Computed values

Compound; Space group; Functional; Formation energy from the elements [eV/atom]
Co₃Al₂B₂; Cmmm; DFT (r2SCAN); -0.3